Calculated properties

Formula & Space group & Functional & Result \\
\hline
manganese vanadium oxide MnV$_{4}$O$_{12}$ & No. 1 & r²SCAN+U & energy separation to the next valence band of the same spin 0.04 eV \\
Mn2GaCr3S8 & R-3m & r2SCAN & energy separation to the next valence band of the same spin 0.00 eV \\
Na2LiNpS4 & P2/m & r2SCAN & energy separation to the next valence band of the same spin 0.34 eV \\
Na$_{3}$LiCrSbO$_{6}$ & No. 5 & r²SCAN+U & energy separation to the next valence band of the same spin 0.03 eV \\
MnSc2SnO6 & R3 & r²SCAN+U & energy separation to the next valence band of the same spin 0.05 eV \\
CrP$_{2}$O$_{6}$ & No. 15 & r²SCAN+U & energy separation to the next valence band of the same spin 1.19 eV \\
TlMo2O2Cl7 & P-1 & r²SCAN+U+rVV10 & energy separation to the next valence band of the same spin 0.07 eV \\
RbCuCl2F & I4/mcm & r2SCAN & energy separation to the next valence band of the same spin 0.48 eV \\
silver mercury manganese chloride Ag$_{2}$HgMnCl$_{6}$ & No. 146 & r²SCAN+U+rVV10 & energy separation to the next valence band of the same spin 0.00 eV \\
Pr2Ru2O7 & Fd-3m & r2SCAN & energy separation to the next valence band of the same spin 0.00 eV \\
Cs2UI5Cl & I4mm & r²SCAN+U & energy separation to the next valence band of the same spin 0.00 eV \\
scandium iridium oxide ScIrO$_{4}$ & No. 14 & r2SCAN & energy separation to the next valence band of the same spin 0.00 eV \\
Na3YbBr6 & C2 & r²SCAN+rVV10 & energy separation to the next valence band of the same spin 0.00 eV \\
cesium copper aluminum fluoride CsCuAlF$_{6}$ & No. 62 & r2SCAN & energy separation to the next valence band of the same spin 0.00 eV \\
Na2LiSnBr6 & R3 & r²SCAN+rVV10 & energy separation to the next valence band of the same spin 1.67 eV \\
sodium nickel indium oxide Na$_{3}$NiIn$_{2}$O$_{6}$ & No. 12 & r²SCAN+U & energy separation to the next valence band of the same spin 0.51 eV \\
CuTeF6 & P-1 & r2SCAN & energy separation to the next valence band of the same spin 0.42 eV \\
Li4Cr3VO8 & P2/m & r²SCAN+U & energy separation to the next valence band of the same spin 0.04 eV \\
Mn(NH$_{3}$)$_{2}$Cl$_{2}$ & No. 12 & r²SCAN+U+rVV10 & energy separation to the next valence band of the same spin 0.71 eV \\
bismuth cobalt tin oxide Bi$_{2}$CoSnO$_{6}$ & No. 14 & r²SCAN+U & energy separation to the next valence band of the same spin 0.00 eV \\
thallium ruthenium bromide Tl$_{2}$RuBr$_{6}$ & No. 12 & r²SCAN+rVV10 & energy separation to the next valence band of the same spin 0.39 eV \\
BaCdCoF6 & P-31c & r²SCAN+U & energy separation to the next valence band of the same spin 0.00 eV; energy distance to the opposite-spin VBM 0.87 eV \\
Mn$_{2}$ZrGe$_{4}$O$_{12}$ & No. 125 & r²SCAN+U & energy separation to the next valence band of the same spin 0.00 eV \\
lithium bismuth plutonium oxide Li$_{2}$BiPuO$_{6}$ & No. 148 & r2SCAN & energy separation to the next valence band of the same spin 0.03 eV \\